Within DFT-HSE06, La₃Y₃Bi₃Te₂Se in Cm (pressure: 1 GPa) is found to have a calculated band gap of 0.00 eV. spinel MgV2O4 in Fd-3m (+1.6% uniaxial strain along [001]) was studied in DFT-r2SCAN (remark: not the ground state), where its net magnetic moment μ equals 0.57 μ_B/atom.